DFT results

With r²SCAN ΔSCF on r²SCAN+rVV10 geometries, we obtain for a Si atom (in Cl5H5HfN3Si2; bonded to 2 N, 2 Cl and Si) of the adsorbed product of the step Hf-N-H* + Si2Cl6 → Hf-N-Si(SiCl3)Cl2* + HCl (earlier: HfCl4 binds at N-H and loses Cl as HCl, then NH3 replaces the grafted group's Cl with NH2, releasing HCl (three times); SiCl3 = trichlorosilyl) on (0001) surface of β-Si3N4 with NH2 and NH coverages of 6.0 and 6.0 nm⁻² (surface coverage 0.67 nm⁻²) (remark: not checked against measurements; the product may have lower forms) a chemical shift ΔEb of the silicon 2p3/2 binding energy relative to silicon bonded to 3 chlorine atoms and to silicon in Si2Cl6 vapour of -4.27 eV, a Si 2p3/2 BE shift due to initial-state effects (ref. Si bound to 3 Cl and Si in Si2Cl6 vapour) of -3.26 eV and a Si 2p3/2 BE shift due to final-state effects (ref. Si bound to 3 Cl and Si in Si2Cl6 vapour) of -1.01 eV.

With HSE06 ΔSCF on r²SCAN+rVV10 geometries, we obtain for a Si atom (in C2H7O3Si; bonded to O and 2 C, and to O of the surface) of the adsorbed product of the step O-SiHMe2* + O3 → O-SiMe2(OOOH)* (earlier: SiH2Me2 binds at O-H and loses H as H2) on α-cristobalite SiO2(101) with 4.9 Q³ silanols/nm² (surface coverage 0.61 nm⁻²) (remark: not checked against measurements; the product may have lower forms) a core-level Si 2p3/2 binding-energy shift (relative to Si bonded to 2 H and 2 C in gaseous SiH2Me2) of 0.92 eV.